According to HSE06, orthorhombic Cd1 In1 Sb1 Te1 [Pmn2$_1$, No. 31] has a calculated least direct gap of 0.78 eV.